Calculated properties

| formula | symmetry | case | method | remark | calculated energy gap [eV] | lab value |
|---|---|---|---|---|---|---|
| MgCN2 | R-3m | -0.8% uniaxial strain along [11-20] | HSE06 | - | 5.1 | - |
| triclinic Mo5Ti | P-1 | - | HSE12s | - | 0.0 | - |
| Sr4AsBiO | I4mm | on the lattice of Sr4PBiO | HISS | - | 1.9 | - |
| tetragonal SnAg2MgSe4 | I-4 | - | LDA | doubtful: the gap is so narrow that the bands may be crossed or inverted | 0.1 | - |
| KTaO3 | Pm-3m | +1.5% biaxial strain in the (110) plane | DD-r2SCANH | - | 3.9 | unstrained KTaO3 (perovskite, Pm-3m): band gap 3.5 eV (approximate) |
| monoclinic GaInSe2Te | Cm | biaxially strained by -2.25% in the (001) plane | rVV10 | - | 0.0 | - |
| chalcopyrite copper indium sulfide | - | - | HSE06 | - | 1.2 | band gap 1.5 eV (chalcopyrite, 298 K) |
| rhombohedral Cu4In3YO8 | R-3m | - | evGW0@r2SCAN | - | 2.4 | - |
| tetragonal ScY2MgC | P4/mmm | - | HSE06 | - | 0.0 | - |
| orthorhombic LaO2 | Immm | - | CAM-B3LYP | - | 7.8 | - |
| rhombohedral BSiPN4 | R3 | biaxially strained by +4.5% in the (10-10) plane | PBEsol | - | 3.7 | - |
| AgZn2I5 | P1 | at 1.5 GPa | PBEsol+D3(BJ) | - | 2.0 | - |
| cubic ordered Mg0.75Zn0.25S | P-43m | - | HSE06 | - | 4.1 | - |
| orthorhombic AlGaNiRu | Pmmm | - | HSE06 | - | 0.0 | - |
| monoclinic Pt2ZrS5Se | Cm | - | HSE06 | - | 1.1 | - |
| tetragonal LaTeCl | P4/nmm | - | HSE06 | - | 1.2 | - |
| tetragonal potassium azide | - | - | GW (G0W0@HSE06) | - | 7.6 | - |
| AlBiO3 | C2/m | - | rev-vdW-DF2 | - | 2.6 | - |
| YInSc2Te2 | P4mm | -0.8% biaxial strain in the (001) plane | HISS+SOC | - | 0.0 | - |
| orthorhombic CuGeNO | Pmc21 | - | DD-RSH-CAM | - | 3.2 | - |
| rhombohedral SnRbP | R3m | - | evGW0@PBEsol | - | 1.1 | - |
| orthorhombic Mo3NbTaHf | Cmm2 | in the unit cell of TiTaNbMo3 | HSE06 | - | 0.0 | - |
| monoclinic AuPS2 | Pm | - | r2SCAN+D4 | - | 0.9 | - |
| Ca2Rh3As | R-3m | +1% biaxial strain in the (0001) plane | TPSS | - | 0.0 | - |
| MoAs | P-6m2 | - | HISS | - | 0.0 | - |
| triclinic PbAgAsO4 | P-1 | - | HSE06 | - | 3.4 | - |
| trigonal Mo2WSe2Te4 | P3m1 | biaxially strained by +1% in the (0001) plane | r2SCAN+rVV10 | - | 0.5 | - |
| Ag2Ga2S3Te | C2 | -1.5% biaxial strain in the (001) plane | r2SCAN | - | 1.4 | - |
| trigonal HfSeTe | P3m1 | biaxially strained by +2% in the (0001) plane | HSE12s | - | 0.6 | - |
| rhombohedral PtCdH6 | R-3 | in the unit cell of PdPtH6 | PBEsol | - | 1.0 | - |
| orthorhombic zirconia | Pca21 | - | MN12-SX | - | 5.8 | ZrO2 (phase not stated): band gap 5.8 eV (indirect) |
| hexagonal aluminum monoselenide | P63/mmc | - | HSE06+D3(BJ) | - | 0.0 | - |